Simulation summary

Crystal; Method; Remark; Result
amorphous As38Se36Te26; r2SCAN+rVV10; "a learned potential made the glass; this method failed its lab check; its conductivities tend to be low"; "Allen-Feldman thermal conductivity (100 K) 0.123 W/(m K); Allen-Feldman thermal conductivity (150 K) 0.129 W/(m K); Allen-Feldman thermal conductivity (200 K) 0.131 W/(m K); Allen-Feldman thermal conductivity (250 K) 0.133 W/(m K); Allen-Feldman thermal conductivity (400 K) 0.134 W/(m K); Allen-Feldman thermal conductivity (500 K) 0.134 W/(m K)"
a-Ta–Ga–Ti–Si–O (12.4 at.% Ta, 8.5 at.% Ga, 7.2 at.% Ti, 4.6 at.% Si and 67.3 at.% O); r2SCAN+rVV10; "a learned potential made the glass; this method failed its lab check; its conductivities tend to be low"; Allen-Feldman thermal conductivity (600 K) 0.839 W/(m K)
a-Si–K–O (31.2 at.% Si, 4.3 at.% K and 64.5 at.% O); r2SCAN+rVV10; "a learned potential made the glass; the cells have voids; this method failed its lab check; its conductivities tend to be low"; Allen-Feldman thermal conductivity (600 K) 0.991 W/(m K)
a-GaGeTeSe (atomic ratio Ga:Ge:Te:Se = 28:29:26:17); r2SCAN+rVV10; "a learned potential made the glass; this method failed its lab check; its conductivities tend to be low"; "Allen-Feldman thermal conductivity (100 K) 0.180 W/(m K); Allen-Feldman thermal conductivity (150 K) 0.194 W/(m K); Allen-Feldman thermal conductivity (200 K) 0.199 W/(m K); Allen-Feldman thermal conductivity (250 K) 0.202 W/(m K); Allen-Feldman thermal conductivity (400 K) 0.205 W/(m K); Allen-Feldman thermal conductivity (500 K) 0.206 W/(m K)"
a-Si–Al–O–N (19.8 at.% Si, 18.3 at.% Al, 52.1 at.% O and 9.9 at.% N); r2SCAN+rVV10; "a learned potential made the glass; this method failed its lab check; its conductivities tend to be low"; "Allen-Feldman thermal conductivity (100 K) 0.480 W/(m K); Allen-Feldman thermal conductivity (150 K) 0.727 W/(m K); Allen-Feldman thermal conductivity (200 K) 0.911 W/(m K); Allen-Feldman thermal conductivity (250 K) 1.05 W/(m K); Allen-Feldman thermal conductivity (400 K) 1.28 W/(m K); Allen-Feldman thermal conductivity (500 K) 1.36 W/(m K)"
a-SiCN:H (36 at.% Si, 20 at.% C, 28 at.% N and 16 at.% H, 2.019 g/cm3); r2SCAN+rVV10; "a learned potential made the glass; this method failed its lab check; its conductivities tend to be low"; "Allen-Feldman thermal conductivity (100 K) 0.316 W/(m K); Allen-Feldman thermal conductivity (150 K) 0.483 W/(m K); Allen-Feldman thermal conductivity (200 K) 0.608 W/(m K); Allen-Feldman thermal conductivity (250 K) 0.700 W/(m K); Allen-Feldman thermal conductivity (400 K) 0.860 W/(m K); Allen-Feldman thermal conductivity (500 K) 0.915 W/(m K)"
a-Zr–Lu–O–N (27.1 at.% Zr, 13.4 at.% Lu, 29.7 at.% O and 29.7 at.% N); r2SCAN+rVV10; "a learned potential made the glass; this method failed its lab check; its conductivities tend to be low"; "Allen-Feldman thermal conductivity (100 K) 0.404 W/(m K); Allen-Feldman thermal conductivity (150 K) 0.552 W/(m K); Allen-Feldman thermal conductivity (200 K) 0.660 W/(m K); Allen-Feldman thermal conductivity (250 K) 0.736 W/(m K); Allen-Feldman thermal conductivity (400 K) 0.855 W/(m K); Allen-Feldman thermal conductivity (500 K) 0.891 W/(m K)"
a-Sn–W–In–O (24.4 at.% Sn, 4.2 at.% W, 3.9 at.% In and 67.4 at.% O); r2SCAN+rVV10; "a learned potential made the glass; this method failed its lab check; its conductivities tend to be low"; "Allen-Feldman thermal conductivity (100 K) 0.404 W/(m K); Allen-Feldman thermal conductivity (150 K) 0.538 W/(m K); Allen-Feldman thermal conductivity (200 K) 0.630 W/(m K); Allen-Feldman thermal conductivity (250 K) 0.695 W/(m K); Allen-Feldman thermal conductivity (400 K) 0.798 W/(m K); Allen-Feldman thermal conductivity (500 K) 0.830 W/(m K)"